Simulation summary

According to rVV10, C26H18Se2 (space group P-1) (0.5 GPa) (remark: doubtful: the cell isn't fully relaxed) has a lowest optical-branch frequency at the BZ center (negative for an imaginary mode) of 33.95 cm^-1.
According to MACE-MPA-0 (machine-learned potential), MoCo2Ni (space group I4/mmm) has a lowest optical-branch frequency at the BZ center (negative for an imaginary mode) of 163.0 cm^-1.